Simulation summary

[HSE06 hybrid DFT] H_i near the Al₂O₃/Al₀.₂₅Ga₀.₇₅N(0001) interface, 5.0 Å into amorphous Al₂O₃ from interface 1, Ga face (0001) of Al₀.₂₅Ga₀.₇₅N against Al₂O₃, bonded to 1 O at charge +1 and to 2 Al at charge -1 (remark: one site in one model; one charge is only metastable; the H stays a proton, with its electrons on the stack's own atoms; this method missed its lab check): optical (vertical) defect level for charge 0 → +1, referenced to the valence band edge of Al₀.₂₅Ga₀.₇₅N = 2.34 eV, energy gained by relaxing the defect in charge state +1 from the geometry of charge state 0 = 2.37 eV, ΔQ (+1/0) = 3.3 amu^½ Å